Computed values

ωB97M-V//r2SCAN+rVV10 gives a full inhibitor layer of chlorotrimethylsilane (bound by SiMe3Cl + H* → SiC3H9* + HCl) on amorphous HfO₂ with 6.7×10¹⁴ OH/cm² (A = 1.19 nm², θ = 2.5 molecules nm⁻²) (remark: r2SCAN+rVV10 missed its lab check on layers' densities and losses; one patch of a glass that a learned potential made) a layer-averaged reaction energy per molecule of -0.29 eV and a reaction energy of putting back the most weakly held molecule of -0.14 eV.
r2SCAN+rVV10 gives a full inhibitor layer of butyltrihydroxysilane (bound by Si(nBu)(OH)3 → SiC4H11O3* + H*, opening a bond of the surface) on methylated amorphous SiO2 (a model of SiOCH), with 2.8 Si-CH3 and 1.4 OH per nm² (1.45 nm² cell, 2.8 molecules per nm²) (remark: this method missed its lab check on layers' densities and losses; one patch of a glass that a learned potential made; the slab may have a lower form) a layer-averaged reaction energy per molecule of -1.66 eV and a reaction energy of putting back the most weakly held molecule of -1.62 eV.
r2SCAN+rVV10 gives a full inhibitor layer of tris(dimethylamino)(methyl)silane (bound by SiMe(NMe2)3 + H* → SiC5H15N2* + C2H7N) on amorphous Al₂O₃ with 7.2×10¹⁴ OH/cm² (A = 1.11 nm², θ = 1.8 molecules nm⁻²) (remark: this method missed its lab check on layers' densities and losses; one patch of a glass that a learned potential made; the full layer is bonded otherwise than a lone molecule; the slab has a lower form) a layer-averaged reaction energy per molecule of -1.46 eV and a reaction energy of putting back the most weakly held molecule of -1.39 eV.
r2SCAN+rVV10 gives a full inhibitor layer of butylphosphonic acid (bound by BuPO3H2 + OH* → PC4H10O3* + H2O) on amorphous MoO₃ with 4.1 OH/nm² (model of the native oxide on Mo) (A = 1.46 nm², θ = 3.4 molecules nm⁻²) (remark: this method missed its lab check on layers' densities and losses; one patch of a glass that a learned potential made; sensitive to the site; some protons have moved) a layer-averaged reaction energy per molecule of -0.80 eV and a reaction energy of putting back the most weakly held molecule of -0.87 eV.
r2SCAN+rVV10 predicts that a full inhibitor layer of butanoic acid (bound by nPrCOOH → C4H7O* + O* + ½ H2) on bare W(110) surface (A = 1.48 nm², θ = 4.0 molecules nm⁻²) (remark: this method missed its lab check on layers' densities and losses; the first product reacted further) has a layer-averaged reaction energy per molecule of -3.74 eV and a reaction energy of putting back the most weakly held molecule of -2.87 eV.
rev-vdW-DF2//r2SCAN+rVV10 predicts that a full inhibitor layer of pyridine (bound by pyridine → pyridine*) on bare Ru(0001) (1.57 nm² cell, 2.5 molecules per nm²) (remark: r2SCAN+rVV10 missed its lab check on layers' densities and losses) has a layer-averaged reaction energy per molecule of -2.15 eV and a reaction energy of putting back the most weakly held molecule of -1.90 eV.
RPBE//r2SCAN+rVV10 gives a full inhibitor layer of ethanol (bound by EtOH → C2H5O* + H*) on bare C54-TiSi2(001) (1.57 nm² cell, 5.1 molecules per nm²) (remark: r2SCAN+rVV10 missed its lab check on layers' densities and losses; the slab has a lower form) a layer-averaged reaction energy per molecule of -0.81 eV and a reaction energy of putting back the most weakly held molecule of 0.19 eV.
optB88-vdW//r2SCAN+rVV10 predicts that a full inhibitor layer of ethanethiol (bound by EtSH → C2H5S* + ½ H2) on bare TiN(100) slab (A = 1.78 nm², θ = 5.0 molecules nm⁻²) (remark: r2SCAN+rVV10 missed its lab check on layers' densities and losses) has a layer-averaged reaction energy per molecule of -1.32 eV and a reaction energy of putting back the most weakly held molecule of -1.18 eV.
rev-vdW-DF2//r2SCAN+rVV10 predicts that a full inhibitor layer of butanethiol (bound by BuSH + OH* → C4H9S* + H2O) on W native oxide, modeled as a-WO₃ with 4.1 OH/nm² (A = 1.46 nm², θ = 4.1 molecules nm⁻²) (remark: r2SCAN+rVV10 missed its lab check on layers' densities and losses; one patch of a glass that a learned potential made; the full layer is unfavourable at 200 °C and 100 Pa; this layer may not form) has a layer-averaged reaction energy per molecule of 0.13 eV and a reaction energy of putting back the most weakly held molecule of 0.29 eV.
optB88-vdW//r2SCAN+rVV10 predicts that a full inhibitor layer of iodoethane (bound by EtI + H* → C2H5* + HI) on amorphous Si3N4 with 4.3 NH2 and 4.3 NH per nm² (1.16 nm² cell, 5.2 molecules per nm²) (remark: r2SCAN+rVV10 missed its lab check on layers' densities and losses; one patch of a glass that a learned potential made; the full layer is unfavourable at 200 °C and 100 Pa; the slab has a lower form; this layer may not form) has a layer-averaged reaction energy per molecule of 0.17 eV and a reaction energy of putting back the most weakly held molecule of 0.40 eV.
r2SCAN+rVV10 gives a full inhibitor layer of ethanol (bound by EtOH + OH* → C2H5O* + H2O) on hydroxylated monoclinic ZrO2(-111), with 4.5 bridging OH per nm² (1.33 nm² cell, 4.5 molecules per nm²) (remark: this method missed its lab check on layers' densities and losses) a layer-averaged reaction energy per molecule of -0.18 eV and a reaction energy of putting back the most weakly held molecule of -0.15 eV.
optB88-vdW//r2SCAN+rVV10 gives a full inhibitor layer of imidazole (bound by imidazole → C3H3N2* + ½ H2) on bare Cu(111) surface (A = 1.48 nm², θ = 6.1 molecules nm⁻²) (remark: r2SCAN+rVV10 missed its lab check on layers' densities and losses) a layer-averaged reaction energy per molecule of -0.40 eV and a reaction energy of putting back the most weakly held molecule of -0.14 eV.
rev-vdW-DF2//r2SCAN+rVV10 gives a full inhibitor layer of 3-hexyne (bound by hexyne → C6H9* + ½ H2) on bare Pt(111) surface (A = 1.67 nm², θ = 3.0 molecules nm⁻²) (remark: r2SCAN+rVV10 missed its lab check on layers' densities and losses) a layer-averaged reaction energy per molecule of -1.93 eV and a reaction energy of putting back the most weakly held molecule of -0.96 eV.
r2SCAN+rVV10 gives a full inhibitor layer of ethanol (bound by EtOH → C2H5O* + ½ H2) on bare Mo(110) surface (A = 1.54 nm², θ = 5.9 molecules nm⁻²) (remark: this method missed its lab check on layers' densities and losses) a layer-averaged reaction energy per molecule of -1.69 eV and a reaction energy of putting back the most weakly held molecule of -1.06 eV.
optB88-vdW//r2SCAN+rVV10 gives a full inhibitor layer of butanethiol (bound by BuSH + OH* → C4H9S* + H2O) on model ruthenium native oxide, disordered RuO₂ on Ru(0001), OH density 3.8 per nm² (A = 1.57 nm², θ = 3.8 molecules nm⁻²) (remark: r2SCAN+rVV10 missed its lab check on layers' densities and losses; its electronic state is in doubt; one patch of a glass that a learned potential made; sensitive to the site) a layer-averaged reaction energy per molecule of -1.31 eV and a reaction energy of putting back the most weakly held molecule of -0.99 eV.
rev-vdW-DF2//r2SCAN+rVV10 gives a full inhibitor layer of aniline (bound by aniline + Cl* → C6H6N* + HCl) on Cl-terminated Si(100)-(2×1), one Cl per surface dimer atom (A = 1.18 nm², θ = 3.4 molecules nm⁻²) (remark: r2SCAN+rVV10 missed its lab check on layers' densities and losses; this layer may not form) a layer-averaged reaction energy per molecule of 0.16 eV and a reaction energy of putting back the most weakly held molecule of -0.02 eV.